Simulation summary

Within vdW-DF, AgRh₂La₂ (P2/m, monoclinic) (-1.2% (001) biaxial strain) is found to have a DOS near EF (about ±0.2 eV) of 0.552 states/eV per atom.